First-principles data

Ni6Lu3Si2 [Im-3m, No. 229]; DFT-r2SCAN; ΔEf: -0.69 eV/atom